First-principles data

[rev-vdW-DF2//r²SCAN+rVV10] (100) silicon with a 2×1 dimer reconstruction and every dimer atom singly H-terminated, etch step (*O)(*Si)(*SiH)SiF + HF(g) + H2O(g) → (*Si)(*SiH)SiF2···*OH + H2O(g) (HF adding across the Si-O back bond, with H2O as the proton's relay; O inserted in one of its back bonds), simulation box with 1.18 nm² in-plane area (remark: not checked against measurements; a better way to the gas may need less): desorption energy of the gas-phase product = 0.73 eV